First-principles data

Sn3Pt2NiHf3 in Imm2 / r2SCAN meta-GGA / calculated band gap Eg: 0.7 eV
TlNa7Cl8 in Fm-3m / HSE06 hybrid DFT / calculated band gap Eg: 5.0 eV
Ti15Sr16PoO48 in R-3, start: r²SCAN / GW (G₀W₀@r²SCAN) / calculated band gap Eg: 2.9 eV
TlCaAl3Si5O16 in P-1 / HSE06 hybrid DFT / calculated band gap Eg: 5.6 eV
MgAl2SnN4 in Pc / HSE06 hybrid DFT / calculated band gap Eg: 3.5 eV
VPdCuO6 in P-421m / r²SCANh / calculated band gap Eg: 0.5 eV
Al23GdGeSi5O48 in Pm / HSE06 hybrid DFT / calculated band gap Eg: 6.1 eV
ordered Hf0.5Ti0.5O2 in Pca21 / HSE06 hybrid DFT / calculated band gap Eg: 4.6 eV; vs lab value: Hf0.5Ti0.5O2 (orthorhombic, Pbcn): optical gap = 3.42 eV (film, annealed, indirect allowed transition, XPS Hf:Ti 0.38:0.62, optical absorption)
InTlPtPd in Cmcm / DFT (PBEsol) / calculated band gap Eg: 0.0 eV
Ba4Pt2HfTiO12 in R3m / HSE06 hybrid DFT / calculated band gap Eg: 4.0 eV
thallium hafnium chloride (Tl2HfCl6) in Fm-3m / G0W0 with spin-orbit coupling / calculated band gap Eg: 6.2 eV
cristobalite-like germanium diselenide in I-42d / G0W0 with spin-orbit coupling / calculated band gap Eg: 2.7 eV; vs lab value: GeSe2 (amorphous): optical gap = 2.2 eV (optical absorption)
SiSe2 in I-42d / DD-RSH-CAM with spin-orbit coupling / calculated band gap Eg: 3.6 eV; vs lab value: SiSe2 (phase not stated): band gap = 2.4 eV
InAcO3 in Pnma / HSE06 hybrid DFT / calculated band gap Eg: 4.0 eV
wurtzite ZnO in P63mc / DD-r²SCANH with spin-orbit coupling / calculated band gap Eg: 3.3 eV; vs lab value: band gap = 3.2 eV (bulk)
Mo2W2Ta in R-3m / r2SCAN meta-GGA / calculated band gap Eg: 0.0 eV
La2KSbTe2 in P-3m1, start: r²SCAN / GW (G₀W₀@r²SCAN) / calculated band gap Eg: 1.1 eV
Cu3Nd3Sb4 in R3m / HSE06 hybrid DFT (remark: 4f levels left out) / calculated band gap Eg: 0.0 eV
LiSi6N4 in P1 / HSE06 hybrid DFT / calculated band gap Eg: 1.1 eV
NaGdIn11Al3F24 in Cmmm / HSE06 hybrid DFT / calculated band gap Eg: 2.7 eV
ditellurium pentoxide (Te2O5) in P21 / r²SCANh / calculated band gap Eg: 3.2 eV
AuRuTa2 in Pmma / r2SCAN meta-GGA / calculated band gap Eg: 0.0 eV
Ni2Ge2P in P21/m / DFT (PBEsol) / calculated band gap Eg: 0.0 eV
rubidium perchlorate (RbClO4) in P63mc / HSE06 hybrid DFT / calculated band gap Eg: 7.7 eV
ThCu2P2 in P-3m1 / HSE06 hybrid DFT / calculated band gap Eg: 0.3 eV
strontium hexafluorotitanate (SrTiF6) in Fm-3m / HSE06 hybrid DFT / calculated band gap Eg: 7.2 eV
WErO4Cl in C2/m / an optimally tuned hybrid (remark: 4f levels left out) / calculated band gap Eg: 6.2 eV
Li3AlB6C6 in P-31m / HSE06 hybrid DFT / calculated band gap Eg: 1.6 eV
In3Tl2KSe6 in C2/m / HSE06 hybrid DFT / calculated band gap Eg: 1.1 eV
Zn2MgTe2Se in P3m1 / HSE06 hybrid DFT / calculated band gap Eg: 2.4 eV
GaGe3 in I-42d / r²SCAN+rVV10 / calculated band gap Eg: 0.0 eV
sodium silicide (NaSi) in C2/c / HSE06 hybrid DFT / calculated band gap Eg: 1.6 eV